Formula; Space group; System; Functional; Remark; Result
PtPdTe4; C2/m; (110) surface, 7.9 Å film; HISS; doubtful: it includes the strain energy of another functional's geometry; surface energy 0.63 J/m2
URh2B2C; Fmmm; -; PBEsol+SOC; -; "density of states within about 0.4 eV of the Fermi level 0.914 states/eV per atom; largest spin moment on one atom 1.425 μB; largest orbital moment on one atom, in size 2.074 μB"
rhombohedral silver gallium telluride; No. 160; neutral vacant Te site (next to 1 Ag and 3 Ga), 28-atom cell; r2SCAN+SOC; -; density of states within about 0.4 eV of the Fermi level 0.414 states/eV per atom
trigonal H2Cd2O3; No. 164; -; rVV10; -; volume 11.5 Å³/atom
tetragonal PtPd4Cu4; No. 139; -; HSE06 hybrid DFT; doubtful: it includes the strain energy of another functional's geometry; formation energy -0.16 eV/atom
monoclinic Cd4Te2SSe; No. 8; -; PBEsol+D3(BJ); -; formation energy -0.37 eV/atom
monoclinic In3GaAl2P6; No. 6; neutral vacant P site (site 2 of 6), 24-atom cell; WC; doubtful; "net spin moment of the cell 0.354 μB; largest spin moment on one atom 0.072 μB"
rhombohedral BiInF6; No. 148; neutral vacant In site, 32-atom cell; DFT (PBEsol); -; "net spin moment of the cell 3 μB; largest spin moment on one atom 0.276 μB"